DFT results

Crystal; Space group; Theory; Net magnetic moment [μB per atom]
trigonal Ca2SbF4; No. 164; r2SCAN meta-GGA; 0.00
monoclinic Ba2N4C; No. 12; r2SCAN meta-GGA; 0.00
ThUHg6; P-3m1; DFT (PBE); 0.00
triclinic TiLi2SiO5; No. 2; r2SCAN meta-GGA; 0.00
TlAuSe2; P21/c; r²SCAN+rVV10; 0.00
cubic Sn12Pt4La; No. 204; r2SCAN meta-GGA; 0.00
tetragonal CrTlCl3; No. 87; DFT (PBE); 0.00
MoHg2P2S2; P3m1; r²SCAN+rVV10; 0.00